Calculated properties

| Crystal | Symmetry | System | Functional | Calculated min. direct gap [eV] |
|---|---|---|---|---|
| AlCdSbSe | No. 160 | ε_biax = -2.4% in the (0001) plane | PBEsol0 | 1.652 |